1. Ag2O3 (Fdd2, no. 43), ε_[001] = -1.5%, uniaxial: SevenNet-l3i5+D3(BJ) (machine-learned potential) lowest optical phonon at the zone centre (negative if imaginary) 91.11 cm⁻¹
2. MgYPdCu (F-43m): DFT (LDA) lowest optical phonon at the zone centre (negative if imaginary) 83.47 cm⁻¹
3. ZnMgO2 (P-4m2, no. 115): DFT-PBEsol lowest optical phonon at the zone centre (negative if imaginary) 180.5 cm⁻¹, mean lattice thermal conductivity at 300 K 39.67 W/(m K), lattice thermal conductivity across the c axis at 300 K 43.66 W/(m K), lattice thermal conductivity along the c axis at 300 K 31.69 W/(m K), mean lattice thermal conductivity at 300 K with a single isotope of each element 43.04 W/(m K)
4. HgCd5Se4Te2 (P3m1, no. 156), ε_[11-20] = +1.5%, uniaxial: Stillinger-Weber (force field) lowest optical phonon at the zone centre (negative if imaginary) 26.80 cm⁻¹
5. Pb2O3 (P21/c, no. 14), pressure: 4 GPa: DFT-PBEsol lowest optical phonon at the zone centre (negative if imaginary) 45.07 cm⁻¹
6. KLaPbF6 (P3): PET-MAD-S 1.6 (machine-learned potential) lowest optical phonon at the zone centre (negative if imaginary) 19.47 cm⁻¹
7. La6IrO12 (R-3), +1.6% uniaxial strain along [0001]: DFT-HSE06 lowest optical phonon at the zone centre (negative if imaginary) 83.37 cm⁻¹
8. AuCoBa2N (P4/mmm, no. 123), pressure: 4.5 GPa: PET-OMat-S (machine-learned potential) lowest optical phonon at the zone centre (negative if imaginary) 38.32 cm⁻¹